We ran transition-state theory on rev-vdW-DF2//r2SCAN+rVV10 (no better than guessing on published processes) on the initial uptake of (cyclopentadienyl)tris(dimethylamido)hafnium after the inhibitor (dimethylamino)trimethylsilane (100 Pa; a layer with a one-molecule gap in each cell wherever it stays) on Cu(111) (clean) vs. a-SiO$_2$ (4.1 OH nm⁻²) (precursor supplied at 10 Pa) (remark: this method missed its lab check on sticking probabilities; first steps on ideal surfaces, not a film's selectivity; one patch of a glass that a learned potential made; the slab has a lower form; this approach missed its lab check on selectivity; uptake on Cu(111) may be too high; uptake on SiO2 is rough) and found that its log10 uptake rate on Cu(111) minus log10 uptake rate on SiO$_2$ at 150 °C is 1.6 and its log10 uptake rate on Cu(111) minus log10 uptake rate on SiO$_2$ at 250 °C is 1.5.